Computed values

formula & symmetry & case & theory & change in volume [%] \\
\hline
HfMoSe5 & I4mm & at 1 GPa & GGA-PBEsol & -2.172 \\
GeSc2Se2Te2 & R3m & at 2 GPa & PBE+D3(BJ) & -6.178 \\
In8PAs7 & I-42m & at 0.5 GPa & GGA-PBEsol & -0.836 \\
Mo4RuCo & R-3m & at 3 GPa & GGA-PBEsol & -1.397 \\
MnHgSSe & P3m1 & at 2 GPa & GGA-PBEsol & -3.197 \\
Nb2CSi & R-3m & at 15 GPa & GGA-PBE & -6.678 \\
As2AlB3N6 & P3m1 & at 8 GPa & PBE+D3(BJ) & -12.03 \\
ReSTe & R3m & at 1.5 GPa & PBE+D3(BJ) & -2.408 \\
Cu6Ir3Pt & P-6m2 & at 8 GPa & GGA-PBEsol & -3.192 \\
BaCuTiO4 & I4mm & at 8 GPa & GGA-PBEsol & -4.726 \\
Cd2CrO4 & I4/mmm & at 10 GPa & GGA-PBE & -5.527 \\
TiSn2SiO8 & P3m1 & at 3 GPa & GGA-PBEsol & -2.869 \\
W2SSe3 & P-3m1 & at 1 GPa & PBE+D3(BJ) & -1.781 \\
Sn2ZrTiO6 & P4/mmm & at 12 GPa & GGA-PBEsol & -5.804 \\
Zn2AsI & P-6m2 & at 2 GPa & GGA-PBEsol & -3.346 \\
SrCaHf2O6 & P4/mmm & at 8 GPa & LDA & -3.790 \\